{"compound": "Au₂Hg", "space_group": "#63", "method": "r²SCAN+D4", "density ρ [g/cm^3]": 16.55, "energy above the convex hull of competing phases [meV atom⁻¹]": 42, "electronic DOS g(EF) [per eV per atom]": 0.30}
{"compound": "Mg₆B₁₄O₂₆(SO₄)", "space_group": "#146", "method": "r2SCAN meta-GGA", "density ρ [g/cm^3]": 2.96, "energy above the convex hull of competing phases [meV atom⁻¹]": 34, "E_coh per atom [eV atom⁻¹]": 6.25}
{"compound": "Ti5HgB8", "space_group": "P-6m2", "method": "r2SCAN meta-GGA", "density ρ [g/cm^3]": 6.25, "energy above the convex hull of competing phases [meV atom⁻¹]": 7, "E_coh per atom [eV atom⁻¹]": 6.21, "electronic DOS g(EF) [per eV per atom]": 0.16}
{"compound": "Cs₂SnF₄", "space_group": "#59", "method": "r2SCAN meta-GGA", "density ρ [g/cm^3]": 3.94, "energy above the convex hull of competing phases [meV atom⁻¹]": 36, "E_coh per atom [eV atom⁻¹]": 3.90}
{"compound": "Li2Co2Ga3", "space_group": "I4/mmm", "method": "DFT (PBEsol)", "density ρ [g/cm^3]": 6.21, "energy above the convex hull of competing phases [meV atom⁻¹]": 38, "electronic DOS g(EF) [per eV per atom]": 0.49}
{"compound": "Hf₂TeSe₃", "space_group": "#12", "method": "r²SCAN+rVV10", "density ρ [g/cm^3]": 7.43, "energy above the convex hull of competing phases [meV atom⁻¹]": 6, "E_coh per atom [eV atom⁻¹]": 5.39}
{"compound": "Fe₇Co₁₁", "space_group": "#65", "method": "r2SCAN meta-GGA", "density ρ [g/cm^3]": 8.47, "energy above the convex hull of competing phases [meV atom⁻¹]": 5, "E_coh per atom [eV atom⁻¹]": 4.87, "electronic DOS g(EF) [per eV per atom]": 0.48}
{"compound": "Ir₈B₈I", "space_group": "#12", "method": "r2SCAN meta-GGA", "density ρ [g/cm^3]": 10.79, "energy above the convex hull of competing phases [meV atom⁻¹]": 62, "E_coh per atom [eV atom⁻¹]": 6.53, "electronic DOS g(EF) [per eV per atom]": 0.11}
{"compound": "CaCdBe(SO₄)F₄", "space_group": "#51", "method": "r2SCAN meta-GGA", "density ρ [g/cm^3]": 3.52, "energy above the convex hull of competing phases [meV atom⁻¹]": 40, "E_coh per atom [eV atom⁻¹]": 4.72}
{"compound": "Zr₅Sn₃C", "space_group": "#193", "method": "r2SCAN meta-GGA", "density ρ [g/cm^3]": 7.51, "energy above the convex hull of competing phases [meV atom⁻¹]": -20, "E_coh per atom [eV atom⁻¹]": 5.84, "electronic DOS g(EF) [per eV per atom]": 0.64}
{"compound": "Hg₂ScIn₃Sn₂S₁₂", "space_group": "#12", "method": "r²SCAN+rVV10", "density ρ [g/cm^3]": 4.99, "energy above the convex hull of competing phases [meV atom⁻¹]": 36, "E_coh per atom [eV atom⁻¹]": 3.63}
{"compound": "Ni3CoO6", "space_group": "R3", "method": "r2SCAN meta-GGA", "density ρ [g/cm^3]": 6.23, "E_coh per atom [eV atom⁻¹]": 4.71, "electronic DOS g(EF) [per eV per atom]": 0.30}
{"compound": "BiOS", "space_group": "I4/mmm", "method": "r²SCAN+rVV10", "density ρ [g/cm^3]": 7.63, "energy above the convex hull of competing phases [meV atom⁻¹]": 80, "E_coh per atom [eV atom⁻¹]": 3.72}
{"compound": "Ag2CdSiO4", "space_group": "Pc", "method": "r2SCAN meta-GGA", "density ρ [g/cm^3]": 6.18, "energy above the convex hull of competing phases [meV atom⁻¹]": 46, "E_coh per atom [eV atom⁻¹]": 4.33}
{"compound": "Sr₅Ga₆O₁₄", "space_group": "#36", "method": "r2SCAN meta-GGA", "density ρ [g/cm^3]": 4.86, "energy above the convex hull of competing phases [meV atom⁻¹]": 7, "E_coh per atom [eV atom⁻¹]": 5.19}
{"compound": "Ca₃EuCl₄F₄", "space_group": "#99", "method": "r2SCAN meta-GGA", "density ρ [g/cm^3]": 3.83, "energy above the convex hull of competing phases [meV atom⁻¹]": 6, "E_coh per atom [eV atom⁻¹]": 4.94}